formula & case & theory & average QTAIM atomic charge of Zn [e] & average QTAIM atomic charge of Mn [e] & average QTAIM atomic charge of O [e] \\
\hline
w-ZnO:Mn with Mn at 4.17% of cation sites & cell and ions relaxed to zero stress, single Zn46Mn2O48 SQS cell & r2SCAN+rVV10 & 1.29 & 1.43 & -1.29 \\